DFT results

When tricarbonyl(trimethylenemethane)ruthenium adsorbed on a full inhibitor layer of 3-hexyne (bound by hexyne + H* → C6H11*; 2.8 per nm²), less one molecule per cell, on Cu2O(100) with 5.6 bridging OH per nm² (a model of copper's native oxide) (1.43 nm² cell) is calculated with optB88-vdW//r²SCAN+rVV10 (remark: not checked against measurements), the molecular ΔE_ads (negative for binding) is -1.01 eV. When tetrakis(ethylmethylamido)hafnium adsorbed on a full inhibitor layer of aniline (bound by aniline + OH* → C6H6N* + H2O; 4.2 per nm²) on OH-terminated amorphous HfO2 (6.7 OH nm⁻²) (1.19 nm² of surface per supercell) is calculated with optB88-vdW//r²SCAN+rVV10 (remark: not checked against measurements; crowded by its periodic images; one patch of a glass that a learned potential made), the molecular ΔE_ads (negative for binding) is -1.13 eV. When MoOF4 adsorbed on a full inhibitor layer of acetic acid (bound by AcOH → C2H3O2* + ½ H2; 7.4 per nm²) on bare (110) face of tungsten (1.48 nm² of surface per supercell) is calculated with optB88-vdW//r²SCAN+rVV10 (remark: not checked against measurements; the adsorbed precursor is ionized, so this holds only at about one per cell), the molecular ΔE_ads (negative for binding) is -1.42 eV. When HfCl4 adsorbed on a full inhibitor layer of (dimethylamino)trimethylsilane (bound by SiMe3(NMe2) + H* → SiC3H9* + C2H7N; 2.0 per nm²), less one molecule per cell, on OH/NH-covered β-Si3N4(0001), with 6.0 OH nm⁻² and 6.0 NH nm⁻² (1.50 nm² of surface per supercell) is calculated with r²SCAN+rVV10 (remark: not checked against measurements; includes a rearrangement of the surface; the slab has a lower form), the molecular ΔE_ads (negative for binding) is -1.82 eV. When H2O adsorbed on a full inhibitor layer of acetic acid (bound by AcOH + OH* → C2H3O2* + H2O; 3.9 per nm²) on OH-terminated amorphous Ta2O5 (4.7 OH nm⁻²) (1.27 nm² of surface per supercell) is calculated with rev-vdW-DF2//r²SCAN+rVV10 (remark: r2SCAN+rVV10 missed its lab check on layers' densities and losses; includes a rearrangement of the surface; one patch of a glass that a learned potential made; the reference surface relaxed to a lower form; the slab has a lower form), the molecular ΔE_ads (negative for binding) is -1.01 eV. When Mo(C6H6)2 adsorbed on a full inhibitor layer of acetic acid (bound by AcOH + OH* → C2H3O2* + H2O; 3.4 per nm²) on amorphous SiO2 with 4.1 OH per nm² (1.45 nm² cell) is calculated with r²SCAN+rVV10 (remark: not checked against measurements; a structure isn't fully relaxed; one patch of a glass that a learned potential made; the slab has a lower form), the molecular ΔE_ads (negative for binding) is -0.70 eV. When bis(ethylcyclopentadienyl)ruthenium adsorbed on a full inhibitor layer of aniline (bound by aniline + OH* → C6H6N* + H2O; 4.5 per nm²) on amorphous Al2O3 with 7.2 OH per nm² (1.11 nm² cell) is calculated with r²SCAN+rVV10 (remark: not checked against measurements; one patch of a glass that a learned potential made; the slab has a lower form), the molecular ΔE_ads (negative for binding) is -0.69 eV. When isopropoxodimethylaluminium adsorbed on a full inhibitor layer of butanethiol (bound by BuSH → C4H9S* + ½ H2; 5.7 per nm²) on bare (0001) face of ruthenium (1.57 nm² of surface per supercell) is calculated with r²SCAN+rVV10 (remark: not checked against measurements), the molecular ΔE_ads (negative for binding) is -0.46 eV.